We ran LC-ωPBE-D3(BJ)/SMD//B3LYP-D4 on cleavage of B-O in B(OH)F-OSi(OH)3 (cluster model for borosilicate glass) by HF alongside HCl, in water (with 3 extra water molecules treated explicitly, 1 mol L⁻¹ preassembled etchant, via an associative pathway) (remark: this method missed its lab check) and found that its G_rel of the reactant complex (RC) at 25 °C, with the infinitely separated reactants set to zero is 15.7 kJ mol⁻¹, its Gibbs free energy of the first transition state (B-F bond formation and H transfer) relative to the separated reactants at 25 °C is 35.5 kJ mol⁻¹, its G_rel of the 1st intermediate (adduct, T = 25 °C, referenced to separated reactants) is -1.3 kJ mol⁻¹, its free energy of intermediate 2 (an adduct) with respect to the isolated reactants at 25 °C is -5.0 kJ mol⁻¹ and its free energy of the product complex with respect to the isolated reactants at 25 °C is -2.9 kJ mol⁻¹.
When the reaction Sc(C2H5)2* + F* + Zn(C2H5)2(g) → Sc(C2H5)3* + ZnF(C2H5)(g) at a top Sc atom (originally bonded to 5 F) on fivefold site of ScF3(100) (surface area of 1.62 nm² per cell) is calculated with r2SCAN+rVV10 (remark: not checked against measurements; includes a rearrangement of the surface), the ΔE of ligand uptake is 1.85 eV.